With SOGGA, we obtain for the point defect Fe_Mo in Ta3Mo2Rh in P4/mmm, #123 (1 of 8 replaced) a substitution energy of 0.27 eV.

Calculations on the point defect Ni_Ag⁰ in AgNi2IO6 in R3, #146 (periodic cell with 40 atoms) with B1WC (remark: doubtful) yield a computed widest gap near the Fermi level of 0.298 eV, a computed gap between filled and empty levels of 0.000 eV, a net spin moment of the cell of 9 μB and a largest spin moment on one atom of 1.659 μB.